With DFT (PBEsol), we obtain for a supported Nb_6 cluster on a single layer of WSe2 (most stable configuration found, no reaction with the surface) (remark: the same calculation in r2SCAN+rVV10 missed its lab check) a binding energy per atom against isolated adatoms (positive if bound) of 3.00 eV, an energy per atom relative to the bulk metal of 2.46 eV, an energy to split into adsorbed clusters of 4 and 2 atoms of 5.38 eV and an energy to split into adsorbed clusters of 3 and 3 atoms of 4.88 eV.
With LAK on r²SCAN geometries, we obtain for an H atom (neighbours Zn at 1.76 Å (which has 4 O), Zn at 1.88 Å (5 O); nearest O at 2.26 and 2.57 Å) at interstitial H (charge 0; as H on metal; nearest metals Zn at 1.8 Å, Zn at 1.9 Å, Zn at 2.9 Å, Zn at 2.9 Å and Ga at 3.2 Å) in amorphous multicomponent oxide with In, Ga and Zn cations in a mole ratio of 1:1:4 (remark: a learned potential made the glass; this form is never the stable one in HSE06) an isotropic ¹H hyperfine coupling of 799 MHz, a principal ¹H hyperfine value (smallest in size) of 797 MHz, a principal ¹H hyperfine value (middle in size) of 799 MHz and a principal ¹H hyperfine value (largest in size) of 800 MHz.
Calculations on the 8-formula-unit cell of α-PbO2-phase TiO2 containing 1 Lu and 1 Ta in place of Ti atoms (minimum-energy configuration among those examined, symmetry C2, at zero applied stress) with HSE06 on r²SCAN+rVV10 geometries (remark: not checked against measurements; functionals give different forms of the α-PbO2-type cell; the α-PbO2-type cell's phonons weren't tested; 4f levels left out) yield a computed band gap of 4.46 eV.
With r²SCAN on r²SCAN+rVV10 geometries, we obtain for a C atom (bonded to H, 2 C and Mg; C-C 1.39 to 1.47 Å, C-Mg 2.56 Å) of intact adsorbed MgCp2 on a-InGaZnO4 with OH coverage of 6.9 nm⁻² (0.86 nm⁻² coverage) (remark: one small patch, and a learned potential made the glass; the surface is metastable, as it has a lower form; partly dissociated, with a bond stretched by over 18%; a bond of the surface opens) a Bader charge of C (ground state) of -0.16 e, a Bader charge of C (with the core hole, counting its charge) of -1.29 e and an adsorbate's gain of Bader electrons with the core hole (which overstates the charge transfer) of 0.19.
With RPBE ΔSCF on r²SCAN+rVV10 geometries, we obtain for an O atom (bonded to N, and to Ru of the surface) of intact adsorbed N2O on bare RuAl(110) surface (1.00 nm⁻² coverage) (remark: not checked against measurements; at best metastable, as a reacted form is lower) a core-level O 1s binding-energy shift (relative to O bonded to N in gaseous N2O, after adding the adsorbate-free surface's work function) of -6.76 eV.
With RPBE//rev-vdW-DF2, we obtain for HCHO on EtCp-precovered Ru(0001) (1.9 EtCp/nm²) (lateral cell area: 1.59 nm²) (remark: the same calculation in rev-vdW-DF2 missed its lab check on clean surfaces) an adsorption energy (negative if bound) of -0.48 eV.
Calculations on an O atom (bonded to 2 Ga and 2 Zn at 1.88 to 2.23 Å) in amorphous In-Ga-Zn oxide (In:Ga:Zn = 2:1:1) (defect-free, quenched sample 1) with LAK on r²SCAN geometries (remark: such values missed their lab check; a learned potential made the glass) yield a quadrupole coupling C_Q of ¹⁷O of 1.70 MHz.
Calculations on the gas-phase dissociative ionization e⁻ + Zr(OH) → Zr⁺ + OH + 2 e⁻ with B2GP-PLYP-D3(BJ)//ωB97X-D3(BJ) (remark: not checked against measurements; spin-contaminated; an atom's spin-orbit lowering may be too small) yield a thermochemical threshold energy at 0 K of 11.68 eV.
With r²SCAN-D4//PBE0-D3(BJ), we obtain for the gas-phase reaction HfCl3(NHiPr) → HfHCl3 + HN=CMe2 (remark: not checked against measurements; the saddle lies below the separated products) an activation enthalpy at 298 K (one step) of 147.8 kJ/mol.
Calculations on Al on Lu's site paired with one Lu vacancy in Al3Lu (Pm-3m) with RPBE + transition-state theory with r²SCAN vibrations (remark: the same calculation in r2SCAN missed its lab check on diffusion in compounds; a lower path may exist) yield a log10 of the defect's own diffusion coefficient in cm²/s at 300 °C of -25.5.
Calculations on wz-GaN:Mg,Sn with 8.33% Mg and 8.33% Sn as percentages of all cation sites (cell and ions relaxed to zero stress, single Ga40Mg4Sn4N48 SQS cell) with HSE06 hybrid DFT (remark: not checked against measurements) yield a static permittivity perpendicular to c (at fixed strain) of 9.54 and a static permittivity along c (at fixed strain) of 10.80.
With CCSD(T)//ωB97X-D3(BJ), we obtain for the gas-phase dissociative electron attachment e⁻ + SiMe2 → SiMe + CH3⁻ (remark: not checked against measurements) a thermochemical threshold energy at 0 K of 3.08 eV.
Calculations on a free-standing (01-12)-cut membrane of corundum-structured Ga2O3 (R-3c) comprising 14 cationic layers (Miller indices referred to a 5.0 × 5.0 × 13.4 Å cell, clean surface) with LDA on r²SCAN+rVV10 geometries (remark: not checked against measurements) yield a surface energy (mean of both faces) of 1.60 J/m², an energy relative to the bulk β (C2/m) phase of 183.2 meV per cation, an energy of the crystal that it was cut from relative to the bulk β (C2/m) phase of -6.1 meV per cation and a magnitude of the difference between its faces' vacuum levels of 0.00 eV.
With r²SCAN+rVV10, we obtain for the etch step (*O)2SiF(OH) + HF(g) + NH3(g) → (*O)SiF2(OH) + *OH + NH3(g) (HF breaking the Si-O back bond, with NH3 as the proton's relay) on OH-covered amorphous SiO2 (4.1 nm⁻²) (initial bond lengths at one Si site: Si–F 1.59 Å, Si–O 1.59, 1.61, 1.63 Å, cell area 1.45 nm²) (remark: this method missed its lab check on barriers; one patch of a glass that a learned potential made; one site of one small amorphous model; the reference surface relaxed to a lower form; the surface is metastable, as it has a lower form) an activation barrier (from the adsorbed state) of 0.48 eV, a transition-state energy (relative to the separated reactants) of -1.12 eV and a reverse barrier (from an intermediate) of 0.31 eV.
With HSE06 hybrid DFT, we obtain for a pair made of a vacant nitrogen site and silicon on the nitrogen site in beta-Si3N4 (P6_3/m) (N sites: CN = 3 to Si, d_avg = 1.74 Å, and CN = 3 to Si, d_avg = 1.74 Å, M = 1 μB (q = -1), 0 μB (q = -2)) (remark: one charge is never the lowest (negative U); such values missed their lab check) an emission width at 0 K (electron capture at charge -1) of 0.49 eV and an emission width at 0 K (hole capture at charge -2) of 0.52 eV.
Calculations on one Ar atom in a-SiBCN (8 at.% H, Si28B24N54C8H10 supercell) (static geometry at the minimum-energy site of one simulation cell, centre 2.57 Å from the closest atom of the guest-free glass, closest contact Ar···H = 2.59 Å) with r²SCAN+rVV10 (remark: the glass is a bond-switching model) yield a harmonic wavenumber of the guest with the glass held still (highest mode) of 150 cm-1, a harmonic wavenumber of the guest with the glass held still (2nd highest mode) of 100 cm-1 and a harmonic wavenumber of the guest with the glass held still (3rd highest mode) of 60 cm-1.